Computed values

formula; case; functional; remark; result
O-deficient orthorhombic Pca2_1 ZrO2 with uncompensated vacancies on 3.12% of the O sites; (111) film at 0% biaxial strain, Zr32O62 cell, lowest unconstrained path found for polarization reversal in 32 formula units; DFT (PBEsol); "not checked against measurements; a path that begins at a vacancy wasn't tried"; energy barrier to polarisation reversal, ΔEb 43.6 meV per formula unit
m-hafnia; lead substitutional on hafnium, charge -1, spin 1/2, about C1 symmetry, nucleus: Pb with 7 O at 2.16 to 2.46 Å, part of the defect and with the most spin; HSE06 hybrid DFT; "this charge is never the stable one; the isotropic part lacks core polarization"; "principal ²⁰⁷Pb hyperfine coupling constant of smallest magnitude 43781 MHz; ²⁰⁷Pb hyperfine principal component of intermediate absolute value 43801 MHz; largest-magnitude principal value of the ²⁰⁷Pb hyperfine tensor 43870 MHz"
bare AlN(10-10); ordered monolayer of the phosphonic acid C7H9O3P (R-PO(OH)2 → RPO3H* + H*, R = benzyl, H* on a surface anion); BEEF-vdW on rev-vdW-DF2 geometries; "not checked against measurements; a small difference, which magnifies errors; at one density or more, protons moved, so the layer isn't quite the equation's product; at one density or more, the molecules pull a cation off the surface, and may etch it"; differential reaction energy per molecule from 3.24 to 4.32 molecules/nm² (negative = favorable) -2.9 eV
C vacancy with added 3 H near the interface of nitrided SiO2 on the polar faces of 4H-SiC; 3.8 Å into 4H-SiC from interface 1, Si face (0001) of 4H-SiC against nitrided SiO2; HISS; "one site in one model; the same calculation in HSE06 missed its lab check"; "+3/+1 trap level above the valence band edge of 4H-SiC 0.32 eV; +1/0 trap level above the valence band edge of 4H-SiC 2.41 eV; 0/-1 trap level above the valence band edge of 4H-SiC 3.03 eV"